1. a-Si3N4 slab terminated by NH2 (4.3 nm⁻²) and NH (4.3 nm⁻²), bis(ethylcyclopentadienyl)ruthenium adsorbed on a full inhibitor layer of methanesulfonic acid (bound by MeSO3H + NH2* → CH3SO3* + NH3; 3.4 per nm²), A = 1.16 nm² per cell: transition-state theory on rev-vdW-DF2//r2SCAN+rVV10 (remark: not checked against measurements; one patch of a glass that a learned potential made; the slab has a lower form; with estimated vibrations) Arrhenius activation energy of molecular desorption at 250 °C 0.57 eV, log10 of the molecular desorption rate constant in s⁻¹ at 150 °C 11.4, log10 of the molecular desorption rate constant in s⁻¹ at 250 °C 12.8